Computed values

1. LaAlN2 [Pbca, #61], spin polarisation off: r²SCAN formation energy -1.42 eV/atom